DFT results

ZnWS4 [C2/c] by r2SCAN+rVV10 → V/N 21.7 Å^3/atom
MgZr3 [I4/mmm], (001) plane strained biaxially by -1.5% by HSE06 hybrid DFT → V/N 22.0 Å^3/atom